First-principles data

Compound  Case  Method  Remark  Local magnetic moment on the Co solute [μ_B]
Co at the Σ11 (332)[1-10] STGB in fcc Cu  replacing Cu, 3.34 solute atoms per nm²  PBEsol  the solute's site lies off the boundary plane  1.39